Calculated properties

Compound	Symmetry	Theory	Result
monazite-type NdAsO$_4$	-	r2SCAN meta-GGA	D$_{calc}$ 5.89 g/cm³; signed distance to the hull of all other phases (positive above) 8 meV per atom
Y$_4$Au$_3$Ge	Amm2	r2SCAN meta-GGA	D$_{calc}$ 8.88 g/cm³; signed distance to the hull of all other phases (positive above) 23 meV per atom; cohesive energy 4.78 eV atom⁻¹; total DOS at the Fermi energy 0.76 per eV per atom
Hf$_2$SiSe$_2$	R-3m	r2SCAN+rVV10	D$_{calc}$ 8.05 g/cm³; signed distance to the hull of all other phases (positive above) 141 meV per atom; cohesive energy 5.86 eV atom⁻¹; total DOS at the Fermi energy 0.22 per eV per atom
Ag$_3$Sn$_2$Si$_3$P$_6$	I-43m	r2SCAN meta-GGA	D$_{calc}$ 4.90 g/cm³; signed distance to the hull of all other phases (positive above) -50 meV per atom; cohesive energy 3.70 eV atom⁻¹
BeHfTe	P4/nmm	r2SCAN meta-GGA	D$_{calc}$ 7.89 g/cm³; signed distance to the hull of all other phases (positive above) 599 meV per atom; cohesive energy 4.20 eV atom⁻¹; total DOS at the Fermi energy 0.49 per eV per atom
Fe$_7$Ti$_5$O$_{18}$	P1	r2SCAN+U+rVV10	D$_{calc}$ 4.87 g/cm³; signed distance to the hull of all other phases (positive above) 10 meV per atom
CsCl-type ScAl	-	r2SCAN+rVV10	D$_{calc}$ 3.14 g/cm³; signed distance to the hull of all other phases (positive above) -22 meV per atom; cohesive energy 4.46 eV atom⁻¹; total DOS at the Fermi energy 0.36 per eV per atom
Ba$_2$Ir$_3$O$_8$	R-3m	r2SCAN meta-GGA	D$_{calc}$ 8.19 g/cm³; signed distance to the hull of all other phases (positive above) 78 meV per atom; cohesive energy 5.25 eV atom⁻¹; total DOS at the Fermi energy 0.48 per eV per atom
AgCuZnSiTe$_4$	I-4	r2SCAN meta-GGA	D$_{calc}$ 5.72 g/cm³; signed distance to the hull of all other phases (positive above) 0 meV per atom; cohesive energy 2.98 eV atom⁻¹
ScSbS$_3$	P2$_1$/m	r2SCAN+rVV10	D$_{calc}$ 3.76 g/cm³; signed distance to the hull of all other phases (positive above) 48 meV per atom; cohesive energy 4.45 eV atom⁻¹
Zr$_2$N	P4$_2$/mnm	r2SCAN meta-GGA	D$_{calc}$ 6.74 g/cm³; signed distance to the hull of all other phases (positive above) -35 meV per atom; cohesive energy 6.76 eV atom⁻¹; total DOS at the Fermi energy 0.44 per eV per atom
Sc$_2$TiIr$_5$B$_2$	P4/mbm	r2SCAN meta-GGA	D$_{calc}$ 13.67 g/cm³; signed distance to the hull of all other phases (positive above) -30 meV per atom; cohesive energy 7.05 eV atom⁻¹; total DOS at the Fermi energy 0.24 per eV per atom
In$_2$SnS	I-42d	r2SCAN meta-GGA	D$_{calc}$ 5.08 g/cm³; signed distance to the hull of all other phases (positive above) 65 meV per atom; cohesive energy 3.06 eV atom⁻¹
Cd$_2$MnTe$_3$	P3m1	r2SCAN+rVV10	D$_{calc}$ 5.50 g/cm³; signed distance to the hull of all other phases (positive above) 15 meV per atom; cohesive energy 2.79 eV atom⁻¹
Ba$_2$CdGe$_3$	C2/m	r2SCAN meta-GGA	D$_{calc}$ 5.74 g/cm³; signed distance to the hull of all other phases (positive above) 25 meV per atom; cohesive energy 3.38 eV atom⁻¹; total DOS at the Fermi energy 0.34 per eV per atom
CuMg2InS4	Pmn21	r2SCAN meta-GGA	D$_{calc}$ 3.35 g/cm³; signed distance to the hull of all other phases (positive above) 29 meV per atom